La2NiPd3Al4 (space group P-4m2) was studied in r²SCAN, where its plasma energy ħω_p equals 4.10 eV, its rms band velocity at the Fermi level equals 4.24 ×10⁵ m/s, its bulk resistivity × electron mean free path equals 13.4 ×10⁻¹⁶ Ω m², its smallest principal plasma frequency equals 2.69 eV, its maximum plasma energy ħω_p equals 4.65 eV and its ρ_0λ along the best axis equals 10.3 ×10⁻¹⁶ Ω m².